Calculated properties

| formula | symmetry | functional | E_f [eV atom⁻¹] | experiment |
|---|---|---|---|---|
| Pt2Cr3Re3 | Amm2 | PET-OMat-S (machine-learned potential) | -0.13 | - |
| TiS | R-3m | PBEsol | -1.49 | TiS (P63/mmc): formation enthalpy -65 kcal/mol (298 K) |